Computed values

[r²SCAN0] MoVTe4 [P-6m2]: largest spin moment on one atom = 1.758 μB
[r2SCAN] NiZrO3 [R-3], (10-10)-plane biaxial strain: +0.5%: largest spin moment on one atom = 1.688 μB, energy relative to the unstrained cell = 0.419 meV/atom, mean in-plane stress, positive in tension = 1.174 GPa